Calculated properties

| Crystal | Symmetry | System | Method | Remark | Result |
|---|---|---|---|---|---|
| GaAg₂BO₄ | I4̄ | Ag on the Ga site (Ag_Ga) | DD-RSH-CAM | further charges may be stable | transition level above valence band (0/-1) 1.84 eV; transition level below conduction band (0/-1) 1.37 eV; transition level above valence band (-1/-2) 2.69 eV; transition level below conduction band (-1/-2) 0.52 eV |
| CdAg₂SiTeSe₃ | Cm | Ag vacancy (V_Ag) | HSE06 hybrid DFT | - | transition level above valence band (0/-1) 0.10 eV; transition level below conduction band (0/-1) 1.11 eV |
| CdMg₂S₃ | Fdd2 | Cd on the S site (Cd_S), 16b position, fractional coordinates 0.0, 0.25, 0.37 | r2SCAN with HSE06 band edges | further charges may be stable | transition level above valence band (+2/+1) 2.31 eV; transition level below conduction band (+2/+1) 1.27 eV; transition level above valence band (+1/0) 2.63 eV; transition level below conduction band (+1/0) 0.94 eV |
| h-BN | P6₃/mmc | C–Be defect pair (C_B–Be_B) | HSE06 hybrid DFT | - | transition level above valence band (0/-1) 4.85 eV; transition level below conduction band (0/-1) 0.70 eV |